formula & symmetry & functional & interband part of Im ε(ω) at a photon energy of 0.5 eV & interband part of Im ε(ω) at a photon energy of 0.75 eV & interband part of Im ε(ω) at a photon energy of 1 eV & interband part of Im ε(ω) at a photon energy of 1.25 eV & interband part of Im ε(ω) at a photon energy of 1.5 eV & interband part of Im ε(ω) at a photon energy of 2 eV \\
\hline
FeRhAl₂ & I4/mmm, #139 & DFT-r2SCAN & 16 & 24 & 28 & 30 & 36 & 21 \\
BaHg & Pm-3m & DFT-r2SCAN & 28 & 25 & 29 & 17 & 12 & 10 \\